First-principles data

YSbAs2 (Pm) by r²SCAN+rVV10 -> elastic constant (C44) 17.4 GPa, elastic constant (C55) 18.3 GPa, elastic constant (C66) 70.6 GPa, elastic constant (C15) 0.9 GPa, elastic constant (C25) 0.0 GPa, elastic constant (C35) -4.1 GPa
Ni2SnTe2 (P6_3/mmc) by r²SCAN+rVV10 -> states at the Fermi level per eV per atom of its element (Ni 3d) 0.65, states at the Fermi level per eV per atom of its element (Sn 5s) 0.046, states at the Fermi level per eV per atom of its element (Sn 5p) 0.16, states at the Fermi level per eV per atom of its element (Te 5s) 0.017, states at the Fermi level per eV per atom of its element (Te 5p) 0.69
Nb2MoPd (P4/mmm) by DFT (r2SCAN) -> mean Bader basin volume (Nb) 14.8 Å³, mean Bader basin volume (Mo) 17.5 Å³, mean Bader basin volume (Pd) 19.5 Å³
NaAu3HfTe4 (P-43m) by r²SCAN+rVV10 -> energy above hull 103 meV/atom, cohesive energy 3.70 eV/atom, density 7.91 g/cm³, formation energy with spin-orbit coupling -0.440 eV/atom
La8Bi3SbTe4 (R-3m) by r²SCAN+rVV10 -> width of hyperbolic range 0.00 eV, mean interband ε2 from 800 to 2500 nm 0.78
La3MgN (Pm-3m) by r²SCAN+rVV10 -> interband ε2 (0.5 eV) 38, interband ε2 (0.75 eV) 17, interband ε2 (1 eV) 8.9, interband ε2 (1.25 eV) 15, interband ε2 (1.5 eV) 20, interband ε2 (2 eV) 16
Lu4Os7Ge6 (Im-3m) by DFT (r2SCAN) -> states at the Fermi level per eV per atom of its element (Lu 5d) 0.36, states at the Fermi level per eV per atom of its element (Lu 4f) 0.024, states at the Fermi level per eV per atom of its element (Os 5d) 1.35, states at the Fermi level per eV per atom of its element (Ge 4s) 0.017, states at the Fermi level per eV per atom of its element (Ge 4p) 0.36
Ag2ScZr2S6 (P-31m) by DFT (r2SCAN) -> mean Bader charge (Ag) 0.51 e, mean Bader charge (Sc) 1.81 e, mean Bader charge (Zr) 2.08 e, mean Bader charge (S) -1.16 e
Ba4Ag2Au5 (P2/m) by DFT (r2SCAN) -> volume 30.1 Å³ per atom
Pd7Cu3 (C2/m) by DFT (r2SCAN) -> nearest neighbours (Pd–Cu) 2.66 Å, nearest neighbours (Pd–Pd) 2.68 Å
NaLi2IrCl8 (P-1) by r²SCAN+rVV10 -> formation energy -1.29 eV per atom
MoMn2GaN (P4/mmm) by DFT (r2SCAN) -> elastic constant (C11) 243 GPa, elastic constant (C12) 94.5 GPa, elastic constant (C13) 102 GPa, elastic constant (C33) 409 GPa, elastic constant (C44) 73.8 GPa, elastic constant (C66) 85.4 GPa
PuFeC2 (P4/nmm) by DFT (r2SCAN) -> states at the Fermi level per eV per atom of its element (Pu 6d) 0.22, states at the Fermi level per eV per atom of its element (Pu 5f) 1.02, states at the Fermi level per eV per atom of its element (Fe 3d) 0.38, states at the Fermi level per eV per atom of its element (C 2p) 0.072
Cr2RhC (R3m) by DFT (r2SCAN) -> largest spin moment within a sphere 1.67 μB
Y6SbTe2Se3 (C2/m) by r²SCAN+rVV10 -> electrons per atom (filled shells, Y 4d) 2.2, electrons per atom (filled shells, Sb 5s) 1.5, band centre from the Fermi level (filled shells, Sb 5s) -10.04 eV, electrons per atom (filled shells, Sb 5p) 3.9, band centre from the Fermi level (filled shells, Sb 5p) -3.00 eV, electrons per atom (filled shells, Te 5s) 1.6
Li5AlSi2O8 (C2) by DFT (r2SCAN) -> distance to the next valence band 0.15 eV
LiPuOTe (P4/nmm) by DFT (r2SCAN) -> magnetisation 0.71 T
Na3ReBr2Cl6 (C2/m) by r²SCAN+rVV10 -> states at Fermi level with spin-orbit coupling 0.30 per eV per atom
BaLa2Co3O9 (Cm) by hybrid DFT (HSE06) -> calculated band gap 0.23 eV
Ba4SrGaAl5 (P-6m2) by DFT (r2SCAN) -> nearest neighbours (Al–Al) 2.71 Å, nearest neighbours (Ba–Al) 3.48 Å, nearest neighbours (Sr–Ga) 3.48 Å
LaY3Ti4O12 (Pm) by r²SCAN+U -> hole mass (along a) 8.3 m_e, hole mass (along c) 18 m_e, hole mass (along b) 36 m_e
Bi3AuSe2 (P-3m1) by r²SCAN+rVV10 -> states at Fermi level with spin-orbit coupling 0.52 per eV per atom
SrRuIrSi2 (I-4m2) by DFT (r2SCAN) -> mean Bader charge (Sr) 1.40 e, mean Bader charge (Ru) -0.86 e, mean Bader charge (Ir) -1.71 e, mean Bader charge (Si) 0.59 e
LiTl3Zr2Se6 (C2/m) by r²SCAN+rVV10 -> mean Bader basin volume (Li) 4.0 Å³, mean Bader basin volume (Tl) 28.6 Å³, mean Bader basin volume (Zr) 13.6 Å³, mean Bader basin volume (Se) 31.8 Å³
Ba2CaGaTe5 (Cmc21) by r²SCAN+rVV10 -> electron density of states mass 0.88 m_e, effective density of conduction states at 300 K 2.1e+19 per cm³, distance to the next conduction band of its spin 0.02 eV, hole mass 1.5 m_e, hole density of states mass 1.7 m_e, effective density of valence states at 300 K 5.5e+19 per cm³
Fe3CoPd4 (C2/m) by DFT (r2SCAN) -> volume 13.6 Å³ per atom
Sr3Ca5Mn3Fe5O24 (P1) by r²SCAN+U -> formation energy -2.33 eV per atom
Pb2PaMoO6 (C2/m) by hybrid DFT (HSE06) -> calculated band gap 1.09 eV
CrAu5 (Amm2) by DFT (r2SCAN) -> electrons per atom (filled shells, Cr 3d) 5.0, band centre from the Fermi level (filled shells, Cr 3d) -1.62 eV, electrons per atom (filled shells, Au 5d) 9.7, band centre from the Fermi level (filled shells, Au 5d) -4.44 eV
La2Sn3 (P4/mbm) by DFT (r2SCAN) -> reflectance (450 nm) 53 %, reflectance (550 nm) 52 %, reflectance (633 nm) 53 %, reflectance (650 nm) 53 %
TiNb3O2Cl7 (C2/c) by r²SCAN+U -> volume 23.1 Å³ per atom
BaAuZn2 (R3m) by DFT (r2SCAN) -> states at the Fermi level 0.49 per eV per atom